At the DFT-r2SCAN level, Mn₂Co₄GaSn (R3̄m, no. 166) shows a theoretical energy gap of 0.00 eV.
According to MACE-MPA-0+D3(BJ) (machine-learned potential), In2Ga2SSe3 (P3m1) has an elastic stiffness c44 of 7.87 GPa and a Poisson's ratio νH in the Hill approximation of 0.232.
At the AM05 level, SnSi₇ (Pm, no. 6) (remark: without LO-TO splitting) shows an ω_max(Γ) of 496 cm^-1.
At the DFT-HSE06 level, Ruddlesden–Popper Sr₂FeO₃F shows a net spin moment of 0.71 μ_B/atom.
According to MACE-MPA-0 (machine-learned potential), BaFeCoAs₂ (I4̄m2, no. 119) (biaxially strained by +2.4% in the (100) plane) has an average volume per atom of 20.3 Å^3/atom.
According to DFT-PBEsol, La₅YO₉ (Cm, no. 8) (remark: doubtful) has a directionally averaged hole effective mass (harmonic mean) of 2.275 m_e.
At the HSE06+D3(BJ) level, InGaPSb (P3m1, no. 156) shows a theoretical lowest direct band-gap energy E_dir of 0.675 eV.
According to DFT-PBEsol, BaSrGa₄Te₈ (C2, no. 5) (+0.75% strain applied along the [001] axis) has an elastic strain energy of 0.205 meV atom⁻¹ and a stress along the uniaxial loading direction (positive for tension) of 0.324 GPa.
According to GW (G0W0 from PBEsol), magnesium zirconium trioxide (P4mm, no. 99) has a theoretical energy gap of 3.74 eV.
According to SevenNet-l3i5+D3(BJ) (machine-learned potential), GaNO₄ (I4̄, no. 82) has an arithmetic mean of the Voigt and Reuss shear moduli of 19.25 GPa, a Young's modulus (Voigt–Reuss–Hill average) of 51.32 GPa, an elastic stiffness c11 of 85.15 GPa, an elastic stiffness c12 of 19.04 GPa, an elastic stiffness c13 of 47.14 GPa and an elastic stiffness c33 of 64.65 GPa.
In experiments on CuO (monoclinic, C2/c), the formation enthalpy is -155.2 kJ/mol (298 K). At the DFT-PBEsol level, copper(II) oxide (P4₂/mmc, no. 131) shows a formation energy of -0.65 eV atom⁻¹.
According to MS2, YScAlN3 (C2/m) (remark: doubtful: it includes the strain energy of another functional's geometry) has a formation energy of -1.57 eV atom⁻¹.
According to MACE-MPA-0 (machine-learned potential), Zn₂ZrTiO₆ (R3̄, no. 148) (R3̄ ordered phase, 0% dissimilar pairs) has a configurational energy (R3 ordering taken as zero) of 12.18 meV atom⁻¹.
When SiC (R3m) is measured, the band gap is 2.86 eV (21R, 4.2 K, indirect, exciton gap (exciton binding energy not added)). According to DFT-PBE, 21R-SiC (R3m) has a theoretical energy gap of 1.84 eV.
At the DFT-r2SCAN level, Ni₄HfZrSi₄ (Cmmm, no. 65) shows a density of states N(E) averaged over approximately EF ± 0.2 eV of 0.497 states/eV per atom.
At the DFT-r2SCAN level, SnPb₂SiGe₄ (Amm2, no. 38) (biaxially strained by +1.5% in the (010) plane) shows a d_max from Sn to its first coordination shell of 2.671 Å and a strain perpendicular to the (010) plane of -0.780 %.